PtNiGeSi(010) slab (space group #11), 7.1 Å film by MACE-MPA-0 (machine-learned potential) → γ_surf 1.32 J m-2